First-principles data

CH3CHCCCH2 adsorption on Ru/Si-terminated CsCl-type RuSi(110) by optB88-vdW//rev-vdW-DF2 (remark: the same calculation in rev-vdW-DF2 missed its lab check on binding energies) → harmonic free energy of adsorption at 10 Pa (200 °C) -0.80 eV, harmonic free energy of adsorption at 10 Pa (300 °C) -0.48 eV, harmonic free energy of adsorption at 10 Pa (400 °C) -0.17 eV
(10-13)[1-210] symmetrical tilt boundary in hexagonal close-packed zirconium by r²SCAN + Landauer transport (remark: this method missed its lab check) → specific resistance 2.75 fΩ m², mean electron reflection probability 61.1 %, Landauer conductance per area 0.2224 ×10¹⁵ S/m²
H loss from cyclo[CH2CH2CH2CH2CH]* to the surface, giving cyclo[CH2CH2CH2CHCH]* + H*, on Co(0001) by rev-vdW-DF2 (remark: this method missed its lab check) → activation barrier from the adsorbed reactant 0.13 eV
reaction MoCl5* + H* → MoCl4* + HCl* on the Mo(110) surface by rev-vdW-DF2 (remark: this method puts whole depositions too far uphill) → reaction energy (each species adsorbed separately) 1.13 eV
tetragonal (P42/nmc) HfO2 with Lu on 6.25% of the cation sites and compensating vacancies on 1.56% of the O sites, stress-free, one quasi-random Hf30Lu2O63 cell by r²SCAN+rVV10 → density 10.562 g/cm³, effective polar phonon frequency 172 cm-1
shorted capacitor of (0001)-oriented wurtzite-type AlN with (001)-oriented, RuO2-terminated SrRuO3 electrodes, 8 cation planes thick, cubic perovskite SrRuO3 strained to fit the film, single domain, at the interface that the polarization points toward by r²SCAN+rVV10 (remark: not checked against measurements; an electrode reconstructed; an interface reacted) → areal density of contacts from the film's Al to the electrode's O 12.0 per nm², shortest length of contacts from the film's Al to the electrode's O 1.78 Å, mean length of contacts from the film's Al to the electrode's O 1.80 Å, areal density of contacts from the film's N to the electrode's Ru 4.0 per nm², shortest length of contacts from the film's N to the electrode's Ru 2.44 Å, mean length of contacts from the film's N to the electrode's Ru 2.47 Å
gas-phase dissociative electron attachment e⁻ + CrO2HEt → CrO2Et⁻ (rearranged) + H by ωB97M-V//ωB97X-D3(BJ) (remark: not checked against measurements; unsure, as CCSD(T) disagrees; the double hybrid and the other functionals disagree) → thermochemical threshold energy at 0 K -0.44 eV
gas-phase reaction Mg(mmp)2 → Mg(mmp) + mmp, mmp: 1-methoxy-2-methyl-2-propoxo by ωB97M(2)//PBE0-D3(BJ) (remark: not checked against measurements) → bond dissociation enthalpy at 298 K 481.6 kJ/mol
Ga2O3 (amorphous), Ga atom (bonded to 4 O; 3.98 Å from the defect) at interstitial H (charge -1; as H on metal; nearest metals Ga at 1.6 Å, Ga at 2.1 Å, Ga at 2.8 Å, Ga at 2.8 Å and Ga at 3.5 Å) by HSE06 on r²SCAN geometries (remark: such values missed their lab check; a learned potential made the glass; usually not the lowest form at this charge) → quadrupole coupling C_Q of ⁷¹Ga 11.7 MHz
gas-phase dissociative electron attachment e⁻ + YMe3 → YMe2 + CH3⁻ by PBE0-D3(BJ)//ωB97X-D3(BJ) (remark: not checked against measurements) → thermochemical threshold energy at 0 K 2.76 eV
Si(100)(2×1)-H, one H atop each dimer atom, etch step (*Si)2(*SiH)SiH + HF(g) + NH3(g) → (*Si)2(*SiH)SiF + H2(g) + NH3(g) (HF replacing H, with NH3 as the proton's relay), 1.18 nm² supercell by ωB97M-V//r²SCAN+rVV10 (remark: r2SCAN+rVV10 missed its lab check on barriers; a barrierless path may exist; a higher saddle may lie on the way; the saddle covers only a later part of the step; the saddle covers only part of the step) → reverse barrier (from the adsorbed products) 1.29 eV
CHNH on the (0001) surface of ruthenium by rev-vdW-DF2 → net Bader charge on the adsorbate -0.48 e, work function change on adsorption (one adsorbate per 1.02 nm²) -0.58 eV, highest harmonic wavenumber of the adsorbate 3341 cm-1